{"compound": "AgPbSF", "space_group": "P4/nmm, No. 129", "method": "r2SCAN meta-GGA", "in-plane (ab) electron effective mass [m0]": 0.81, "electron mass parallel to the c-axis [m0]": 1.4}
{"compound": "C17H11ClO2", "space_group": "P2_1, No. 4", "method": "r²SCAN+rVV10", "electron m* (∥ b) [m0]": 2.4, "electron effective mass along [100] [m0]": 9.3}
{"compound": "Pd14AuAl", "space_group": "Amm2, No. 38", "method": "r2SCAN meta-GGA", "average partial charge on palladium by Bader partitioning [e]": -0.10, "average partial charge on gold by Bader partitioning [e]": -0.43, "average partial charge on aluminum by Bader partitioning [e]": 1.80}
{"compound": "CsAgPdBr6", "space_group": "P312, No. 149", "method": "r²SCAN+rVV10", "volume per atom [Å³/atom]": 36.5}
{"compound": "Mg2HfZr9", "space_group": "P4/mmm", "method": "r2SCAN meta-GGA", "free-carrier plasma frequency [eV]": 2.70, "RMS Fermi velocity [×10⁵ m/s]": 2.37, "figure of merit ρ_0λ [×10⁻¹⁶ Ω m²]": 17.5, "minimum plasma energy ħω_p [eV]": 2.13, "ħω_p (max) [eV]": 2.95, "product of resistivity and electron mean free path along the most favourable axis [×10⁻¹⁶ Ω m²]": 14.4}
{"compound": "VCoPt3", "space_group": "C2/c, No. 15", "method": "r2SCAN meta-GGA", "minimum vanadium–platinum bond distance d_min [Å]": 2.64, "minimum cobalt–platinum bond distance d_min [Å]": 2.65, "shortest Pt–Pt distance [Å]": 2.67}
{"compound": "IrPdZnIn", "space_group": "F-43m", "method": "r2SCAN meta-GGA", "volume per atom [Å³/atom]": 15.5}
{"compound": "WRh5Ir4", "space_group": "P1", "method": "r2SCAN meta-GGA", "volume per atom [Å³/atom]": 14.1}
{"compound": "Tl2In3I5", "space_group": "C2/m, No. 12", "method": "r²SCAN+rVV10", "iodine 5p occupation number per atom": 5.2, "normalized first moment of the occupied I 5p projected density of states about the VBM [eV]": -2.60}
{"compound": "Sr2HgBi2", "space_group": "Cmc2_1, No. 36", "method": "r²SCAN+rVV10", "reflectance (λ = 450 nm) [%]": 46, "reflectance (λ = 550 nm) [%]": 48, "reflectance (λ = 633 nm) [%]": 46, "reflectance (λ = 650 nm) [%]": 45}
{"compound": "La2PdGa7", "space_group": "P-4m2, No. 115", "method": "r2SCAN meta-GGA", "lanthanum 5d occupation number per atom": 2.1, "band center ε_5d − E_F of occupied La states [eV]": -2.55, "lanthanum 4f occupation number per atom": 0.2, "band center ε_4f − E_F of occupied La states [eV]": -1.69, "palladium 4d occupation number per atom": 9.3, "band center ε_4d − E_F of occupied Pd states [eV]": -3.22}
{"compound": "ScVZn4", "space_group": "F-43m, No. 216", "method": "r²SCAN + spin-orbit coupling", "net spin magnetization [T]": 0.41}